Computed values

compound	system	functional	remark	thermodynamic transition level ε(+1/-1) relative to the valence band maximum of amorphous ZrO$_{2}$ [eV]
substitutional Zr on an Al site near the amorphous ZrO$_{2}$/amorphous Al$_{2}$O$_{3}$ interface	layer: amorphous Al$_{2}$O$_{3}$, distance from interface 1: 1.0 Å, bonded atoms: 5 O	TASK	one site in one model; not converged with the cell's size; the same calculation in HSE06 missed its lab check	4.21